Simulation summary

Compound & Symmetry & Theory & Result \\
\hline
ScPt$_{2}$ & C2/m, no. 12 & DFT-r2SCAN & ρλ product along the least favorable axis 17.5 ×10⁻¹⁶ Ω m² \\
Sr$_{2}$IrZn$_{6}$ & P$\bar{3}$m1, no. 164 & DFT-r2SCAN & ρλ product along the least favorable axis 17.2 ×10⁻¹⁶ Ω m² \\
Rb3Ag2PdBr9 & P-3m1 & r2SCAN+rVV10 & ρλ product along the least favorable axis 62.6 ×10⁻¹⁶ Ω m² \\
3R-niobium diselenide & - & r2SCAN+rVV10 & ρλ product along the least favorable axis 162 ×10⁻¹⁶ Ω m²; current spin polarization 28 % \\
La$_{2}$NiPd$_{3}$Sn$_{4}$ & P$\bar{4}$m2, no. 115 & DFT-r2SCAN & ρλ product along the least favorable axis 24.2 ×10⁻¹⁶ Ω m² \\
LaSn$_{3}$S$_{6}$ & P2$_{1}$/m, no. 11 & r2SCAN+rVV10 & ρλ product along the least favorable axis 105 ×10⁻¹⁶ Ω m² \\
Mn$_{5}$Co & Cmmm, no. 65 & DFT-r2SCAN & ρλ product along the least favorable axis 23.9 ×10⁻¹⁶ Ω m² \\
CuAg$_{8}$Ga$_{2}$ & C2/m, no. 12 & DFT-r2SCAN & ρλ product along the least favorable axis 12.3 ×10⁻¹⁶ Ω m² \\
Ba$_{5}$Bi$_{2}$Sb & Pbam, no. 55 & r2SCAN+rVV10 & ρλ product along the least favorable axis 662 ×10⁻¹⁶ Ω m²; current spin polarization 32 % \\
MnNi$_{2}$ZnN & P4/mmm, no. 123 & DFT-r2SCAN & ρλ product along the least favorable axis 19.6 ×10⁻¹⁶ Ω m² \\
Ba$_{2}$Pd$_{4}$In$_{3}$Sn & P$\bar{4}$m2, no. 115 & DFT-r2SCAN & ρλ product along the least favorable axis 37.3 ×10⁻¹⁶ Ω m² \\
BaAuBi$_{2}$ & Cmcm, no. 63 & r2SCAN+rVV10 & ρλ product along the least favorable axis 92.3 ×10⁻¹⁶ Ω m² \\
CaMgGa & Pnma, no. 62 & DFT-r2SCAN & ρλ product along the least favorable axis 23.1 ×10⁻¹⁶ Ω m² \\
Ti3TaC & C2/m & DFT-r2SCAN & ρλ product along the least favorable axis 19.9 ×10⁻¹⁶ Ω m² \\
ScFe2Ga & Pmma & DFT-r2SCAN & ρλ product along the least favorable axis 19.8 ×10⁻¹⁶ Ω m²; current spin polarization 55 % \\
FeNi6Ag & P4/mmm & DFT-r2SCAN & ρλ product along the least favorable axis 9.49 ×10⁻¹⁶ Ω m²; current spin polarization 61 % \\
FeAu3 & P4/mmm & DFT-r2SCAN & ρλ product along the least favorable axis 23.9 ×10⁻¹⁶ Ω m² \\
Y8Ge3AsTe3 & R-3m & r2SCAN+rVV10 & ρλ product along the least favorable axis 57.3 ×10⁻¹⁶ Ω m² \\
Sc$_{2}$VFe$_{5}$B$_{2}$ & P4/mbm, no. 127 & DFT-r2SCAN & ρλ product along the least favorable axis 78.4 ×10⁻¹⁶ Ω m² \\
Y$_{2}$Ir$_{2}$Al & C2/c, no. 15 & DFT-r2SCAN & ρλ product along the least favorable axis 44.2 ×10⁻¹⁶ Ω m² \\
ScTiGe & P-62m & DFT-r2SCAN & ρλ product along the least favorable axis 63.5 ×10⁻¹⁶ Ω m²; current spin polarization -11 % \\
MgNiRh$_{4}$Al$_{2}$ & P4/mmm, no. 123 & DFT-r2SCAN & ρλ product along the least favorable axis 22.6 ×10⁻¹⁶ Ω m²; current spin polarization 46 % \\
Ba$_{2}$AuSn$_{2}$ & C2/m, no. 12 & DFT-r2SCAN & ρλ product along the least favorable axis 75.7 ×10⁻¹⁶ Ω m² \\
YbCuSb & P6$_{3}$/mmc, no. 194 & DFT-r2SCAN & ρλ product along the least favorable axis 137 ×10⁻¹⁶ Ω m² \\
erbium nickel phosphide (ErNi2P2) & No. 139 & DFT-r2SCAN & ρλ product along the least favorable axis 17.7 ×10⁻¹⁶ Ω m² \\
Ta$_{2}$CoAu & P4mm, no. 99 & DFT-r2SCAN & ρλ product along the least favorable axis 59.2 ×10⁻¹⁶ Ω m² \\
TiTa2Se6 & C2/m & r2SCAN+rVV10 & ρλ product along the least favorable axis 176 ×10⁻¹⁶ Ω m² \\
RhAu$_{2}$Ga$_{8}$ & C2/m, no. 12 & DFT-r2SCAN & ρλ product along the least favorable axis 15.3 ×10⁻¹⁶ Ω m² \\
CaIn$_{4}$Bi$_{2}$ & P2$_{1}$/c, no. 14 & r2SCAN+rVV10 & ρλ product along the least favorable axis 39.7 ×10⁻¹⁶ Ω m² \\
Y2ScZrAs4 & P2/m & DFT-r2SCAN & ρλ product along the least favorable axis 25.3 ×10⁻¹⁶ Ω m² \\
Mg$_{5}$PdZn$_{2}$ & I4/mcm, no. 140 & DFT-r2SCAN & ρλ product along the least favorable axis 14.2 ×10⁻¹⁶ Ω m² \\
ZrAuZn & P$\bar{6}$m2, no. 187 & DFT-r2SCAN & ρλ product along the least favorable axis 21.3 ×10⁻¹⁶ Ω m² \\